Calculations on ZrNiAuAl (P-6m2, no. 187) with SevenNet-0 (machine-learned potential) yield an energy of formation of -0.6 eV/atom. Calculations on La2Pd2Si (Immm) with PBEsol yield an energy of formation of -0.8 eV/atom. Calculations on W2VMoC4 (R3m, no. 160) with SevenNet-l3i5 (machine-learned potential) yield an energy of formation of 0.0 eV/atom. With PET-OMat-S (machine-learned potential), we obtain for Ta2NbHfN4 (Pmm2, no. 25) an energy of formation of -1.3 eV/atom. Calculations on PdAuAgIn (P42/mmc, no. 131) with optB88-vdW yield an energy of formation of -0.2 eV/atom. Calculations on Ta4Nb3 (I4/mmm) with r²SCAN yield an energy of formation of 0.0 eV/atom. With PBEsol+D3(BJ), we obtain for BaAgBiTe3 (P21/m, no. 11) (remark: doubtful: it includes the strain energy of another functional's geometry) an energy of formation of -0.6 eV/atom. With LDA, we obtain for ScInN2 (P4/nmm, no. 129) (remark: doubtful: it includes the strain energy of another functional's geometry) an energy of formation of -1.1 eV/atom. Calculations on Sn2SiGe5 (Cm, no. 8) with vdW-DF3-opt2 yield an energy of formation of 0.0 eV/atom. Calculations on RuRh3 (Pm-3m, no. 221) with PET-OMAD-S (machine-learned potential) yield an energy of formation of 0.0 eV/atom. With OFR2, we obtain for In7PSb6 (I-4m2) (remark: doubtful: it includes the strain energy of another functional's geometry) an energy of formation of -0.2 eV/atom. Calculations on KAuS (Pnma, no. 62) with PBEsol yield an energy of formation of -0.7 eV/atom.